Computed values

Q: What does HISS give for K2Na2TiTe4 (space group C222, No. 21) (biaxial ε∥ = +1%, (100) plane)?
A: The V/N is 43 Å^3/atom.

Task: estimate the MACE-MPA-0 (machine-learned potential) result for Al2BP3 (space group Imm2, No. 44) (biaxial ε∥ = +0.75%, (001) plane).
Answer: V/N 18 Å^3/atom

Q: What does HSE06+D3 give for MgBi2Te4 (space group R-3m)?
A: The V/N is 32 Å^3/atom.

Task: estimate the HSE06 result for In4AlN2Sb3 (space group R3m).
Answer: V/N 25 Å^3/atom

Task: estimate the r2SCAN result for Sr2YAgSe4 (space group P2/m, No. 10).
Answer: V/N 27 Å^3/atom

Q: What does r2SCAN give for Li2BaTiO4 (space group I-42m, No. 121) (uniaxially strained by +1.5% along [001])?
A: The V/N is 13 Å^3/atom.

Q: What does PET-MAD-S 1.6+D3(BJ) (machine-learned potential) give for RbSiH2 (space group C2, No. 5) (biaxial ε∥ = +1%, (100) plane)?
A: The V/N is 25 Å^3/atom.

Task: estimate the LDA result for ordered Hg0.5Zn0.5S0.5Se0.5 (space group R3m, No. 160).
Answer: V/N 23 Å^3/atom

Task: estimate the HSE06 result for ordered Sc0.2In0.6Al0.2N (space group R3m, No. 160).
Answer: V/N 14 Å^3/atom

Q: What does LDA give for HgZnTe2 (space group I-42d) (at 1.5 GPa)?
A: The V/N is 29 Å^3/atom.

Q: What does EAM (force field) give for Ni2Al (space group Cmc2_1, No. 36) (pressure: 10 GPa)?
A: The V/N is 11 Å^3/atom.

Task: estimate the PBEsol result for ordered Hg0.5Zn0.5Se0.75Te0.25 (space group P-4m2, No. 115).
Answer: V/N 27 Å^3/atom